DFT results

1. monoclinic Mg3Zn3Al4N8 (space group No. 5): WC (remark: doubtful: it includes the strain energy of another functional's geometry) energy of mixing from Mg3Al2N4 and Zn3Al2N4 in the C2/c structure 14.27 meV/atom